DFT results

Task: estimate the DD-r2SCAN result for N on C's site next to interstitial H in 4H-SiC in P63mc (in its lowest form at each charge) (remark: the pair may not be bound; not checked against measurements).
Answer: lowest principal value of the force dipole tensor at defect charge q = +2, Fermi level at the top of the valence band (positive when it dilates the crystal) -5.8 eV, P2 (principal elastic dipole components ordered P1 ≤ P2 ≤ P3, positive = expansive), q = +2, EF = E_VBM -0.7 eV and P_max(q = +2, EF = E_VBM), largest eigenvalue of the elastic dipole tensor (positive = expansion) 5.8 eV

Q: What does rev-vdW-DF2 give for the reaction Ru(PF3)2* → Ru(PF3)* + PF3* on Ru/Si-terminated CsCl-type RuSi(110) precovered with 6.2 P per nm² (cell cross-section 0.97 nm^2) (remark: the surface itself rearranges; the layer rearranges into a higher form than its reference, and a lower one may exist)?
A: The r(Ru···P) of the scissile bond in the transition structure is 3.35 angstrom, the magnitude of the TS imaginary frequency with the slab atoms held fixed is 35 1/cm, the net adsorbate charge at the transition state from Bader analysis is -0.23 e and the zero-point energy correction to the forward activation energy is -0.05 eV.

Task: estimate the r2SCAN+rVV10 result for a shorted Hf0.5Zr0.5O2-based FeCAP (Pca21 phase, (111) orientation) with Ir(111) electrodes (6 cation planes thick, ordered alloy, fcc Ir strained to fit the film, abrupt single-domain model, polarization counted from cubic fluorite, with 1/2 O removed for each outermost cation at its top interface, polarized away from the top interface, planes counted from the interface that the polarization points away from) (remark: not checked against measurements).
Answer: average Bader charge of the cations in cation plane 1 2.47 e, average Bader charge of the cations in cation plane 2 2.67 e, average Bader charge of the cations in cation plane 3 2.67 e, average Bader charge of the cations in cation plane 4 2.67 e, average Bader charge of the cations in cation plane 5 2.67 e and average Bader charge of the cations in cation plane 6 2.55 e

Task: estimate the r2SCAN+rVV10 result for ZnS (wurtzite), Ca content 41.7% of cation sites (zero external stress, random alloy modelled by one Zn28Ca20S48 SQS).
Answer: volume per cation site 45.93 Å3, axial ratio 1.471 and mean dimensionless internal parameter, u 0.4072

Task: estimate the DD-PBE0 on HSE06 geometries result for a nearest-neighbor B_Si–B_Si pair in zircon-type hafnium orthosilicate (charge -1, spin 1/2, about C1 symmetry, nucleus: O with 1 B at 1.44 Å and 2 Hf at 2.13 to 2.21 Å, 2.48 Å from the atom with the most spin) (remark: this charge is never the stable one).
Answer: isotropic hyperfine interaction with the oxygen-17 nucleus -4.74 MHz, anisotropic part b of the ¹⁷O hyperfine interaction (A∥ = a_iso + 2b) -8.10 MHz, nuclear quadrupole coupling constant of ¹⁷O -3.80 MHz and ∫(ρ↑ − ρ↓) dV over the atom's Voronoi cell 0.044 electrons

Task: estimate the r2SCAN+rVV10 result for monolayer SnS2 on a polar monolayer of CuGaP2Se6 (√3×√3 on 1×1 cells, rotated by 30°, the polar layer strained to fit, the polar layer's dipole away from SnS2, which lies on its side without the Cu) (remark: not checked against measurements).
Answer: minus the ionisation energy measured to the vacuum above, at Γ in the supercell's folded Brillouin zone -6.056 eV, VBM weight on layer 1 from the bottom 100 %, VBM weight on layer 2 from the bottom 0.00 %, CBM relative to the vacuum level above, at M of the folded supercell Brillouin zone -5.147 eV, share of the CBM partial charge density in layer 1 from the bottom 4 % and share of the CBM partial charge density in layer 2 from the bottom 96 %

Q: What does HSE06 on r2SCAN geometries give for an O atom (bonded to 1 In, 1 Ga and 1 Zn; 2.67 Å from the defect) at interstitial H (charge -1; as H on metal; nearest metals In at 1.8 Å, In at 2.2 Å, Ga at 2.7 Å, Zn at 2.8 Å and Ga at 2.9 Å) in amorphous 2:1:2 indium-gallium-zinc oxide (remark: such values missed their lab check; a learned potential made the glass; usually not the lowest form at this charge)?
A: The ¹⁷O QCC (C_Q) is 4.30 MHz.

Task: estimate the PBEsol with a finer k-mesh on r2SCAN+rVV10 geometries result for a shorted capacitor of wurtzite AlN (0001) between Pt(111) electrodes (8 cation planes thick, fcc Pt strained to fit the film, abrupt single-domain model, with 1/3 N added for each outermost cation at its top interface, polarized toward the top interface) (remark: the same calculation in HSE06 missed its lab check; an electrode reconstructed).
Answer: electron barrier height for polarization directed away from the interface 2.98 eV, conduction-band offset from the electrode Fermi level (P toward the interface) 2.55 eV, hole SBH at the interface on the tail side of the polarization vector 1.23 eV and p-type Schottky barrier with polarisation pointing towards the interface 1.65 eV

Task: estimate the r2SCAN+rVV10 result for a surface Ta atom (bonded to 10 Ta, and to 2 Cl of the adsorbate; 0.2 Å above the adsorbate-free surface's top heavy atom; one of 2 alike) beside the adsorbed product of the step TiCl3* → TiCl2* + Cl* (earlier: TiCl4 dissociates at its bond to Cl) on bare Ta(110) (coverage 0.81 per nm²) (remark: may be in another magnetic state; the product may have lower forms).
Answer: shortest Ta–Ta bond length 2.87 angstrom, largest bond length d(Ta–Ta) 3.35 angstrom, smallest r(Ta–Cl) to the adsorbed species 2.70 angstrom and maximum Ta–Cl bond distance to the adsorbate 2.77 angstrom

Q: What does HSE06 give for a K_In center in InAl7N8 in Cm (ordered structure, atoms exchanged with the bulk elements) (remark: not checked against measurements)?
A: The formation energy in the -2 charge state with the Fermi level at the valence band maximum is 10.32 eV.

Task: estimate the r²SCAN result for an O atom (of a hydroxyl; neighbours Zn at 1.88 Å (which has 4 O), Zn at 1.98 Å (4 O); H at 0.986 Å; 0.99 Å from the defect) at interstitial H (charge -1; as a hydroxyl; nearest metals Zn at 2.2 Å, Zn at 2.4 Å, Ga at 2.5 Å, Ga at 3.0 Å and Ga at 3.0 Å) in a-Ga-Zn-O (cation ratio Ga:Zn = 1:1) (remark: not checked against measurements; a learned potential made the glass; metals trap two of the electrons; includes a lasting rearrangement of the glass; without the cell's charged background, about 0.2 eV higher per unit of positive charge; with the core hole its sign may differ).
Answer: initial-state oxygen 1s core-electron binding energy minus its mean value in the film without defects -0.13 eV and initial-state chemical shift of the O 1s XPS binding energy from the same atom's defect-free value 0.02 eV

Task: estimate the HSE06 result for wurtzite Zn0.67Mg0.33O with Sc on 8.33% of the cation sites and compensating vacancies on 4.17% of the cation sites (stress-free, one quasi-random Zn26Mg16Sc4O48 cell) (remark: not checked against measurements).
Answer: a lattice parameter 3.305 angstrom and lattice parameter c 5.046 angstrom

Q: What does r2SCAN+rVV10 give for CH4 adsorbed on Co(0001), with a full layer of H in fcc hollows (coverage 1.19 per nm², intact) (remark: not checked against measurements)?
A: The binding energy to the surface (negative if bound) is -0.14 eV.

Q: What does LAK ΔSCF on r2SCAN geometries give for an O atom (neighbours Ga at 1.82 Å (which has 4 O), Zn at 2.04 Å (4 O), In at 2.20 Å (6 O), In at 2.64 Å (5 O); 2.39 Å from the defect) at interstitial H (charge -1; as H on metal; nearest metals Zn at 1.9 Å, In at 1.9 Å, In at 2.1 Å, In at 3.1 Å and In at 3.2 Å) in amorphous 3:1:1 indium-gallium-zinc oxide (remark: not checked against measurements; a learned potential made the glass; usually not the lowest form at this charge; includes a lasting rearrangement of the glass; without the cell's charged background, about 0.2 eV higher per unit of positive charge)?
A: The O 1s core-level binding energy shift relative to the O average in the defect-free film is -0.47 eV.

Task: estimate the PBEsol result for titanium trialuminide (TiAl3) in I4/mmm (D0₂₂, [001] uniaxial-stress tension (transverse and shear stresses zero)).
Answer: σ_true at 1% tensile strain 2.07 GPa, σ_true at 2.5% tensile strain 5.09 GPa, σ_true at 5% tensile strain 9.72 GPa, σ_true at 7.5% tensile strain 13.7 GPa, σ_true at 10% tensile strain 17.1 GPa and σ_true at 12.5% tensile strain 19.8 GPa

Task: estimate the BEEF-vdW on rev-vdW-DF2 geometries result for an ordered monolayer of the phosphonic acid C11H26NO3P (R-PO(OH)2 → RPO3H* + H*, R = 11-aminoundecyl, H* on a surface anion) on bare (0001)-oriented α-Al2O3 substrate (2.56 molecules/nm², 1 per cell) (remark: this kind of calculation missed its lab check; such changes were mostly too negative; protons moved, so the layer isn't quite the equation's product; includes a rearrangement of the surface).
Answer: coating-induced vacuum level shift without band bending -0.05 eV